{"compound": "bare amorphous HfO2", "system": "reaction Mo(CO)6 → Mo(CO)5* + CO, 1.19 nm² cell", "method": "r2SCAN+rVV10", "remark": "this method missed its lab check on barriers; one patch of a glass that a learned potential made", "transition-state energy relative to the adsorbed state [eV]": 0.93, "ΔETS (vs. separated reactants) [eV]": -0.24}